Calculated properties

BaCoWO6 (C2, monoclinic) | r2SCAN+U shifted to the HSE06 gap | long-wavelength limit of the optical refractive index n∞: 2.20 | electronic part of the relative permittivity (εel): 4.85 | refractive index n (λ = 589 nm): 2.34 | double refraction at long wavelengths: 0.193 | 589 nm birefringence: 0.262 | Abbe number (νd): 11
C4H12N2NiO6S2 (P21/c) | r2SCAN+rVV10 shifted to the HSE06 gap | long-wavelength limit of the optical refractive index n∞: 1.60 | electronic part of the relative permittivity (εel): 2.55 | refractive index n (λ = 589 nm): 1.61 | double refraction at long wavelengths: 0.017 | 589 nm birefringence: 0.017 | Abbe number (νd): 84